Simulation summary

Within r2SCAN meta-GGA, SbO2 (antimony dioxide) (No. 141) (at the lattice parameters of BiO2) is found to have an average nearest-neighbor distance ⟨d_NN⟩ of 2.232 angstrom and a ⟨d_NN⟩ (Sb site, 6-fold coordination) of 2.233 angstrom.